Simulation summary

According to r²SCAN, tetragonal Ta₅Sb₄ (I4/m) has a K_0 of 111 GPa. At the r2SCAN+U level, tetragonal Na₄MgNiTi₂O₈ (P4/mmm) shows a K_0 of 101 GPa. At the r²SCAN level, tetragonal GeTa₄O₁₂ (I4̄) shows a K_0 of 152 GPa. According to r2SCAN+rVV10, orthorhombic SeO₂ (Pbcm) has a K_0 of 31 GPa. According to r²SCAN, orthorhombic W₂NiRu (Cmcm) has a K_0 of 301 GPa. According to r²SCAN, orthorhombic MgAl₂SnN₄ (Pmn2₁) has a K_0 of 169 GPa. According to r²SCAN, hexagonal Ta₃V₂BeSi₃ (P6₃/mcm) has a K_0 of 218 GPa. According to r²SCAN, triclinic Ba₂LaReO₆ (P1̄) has a K_0 of 131 GPa.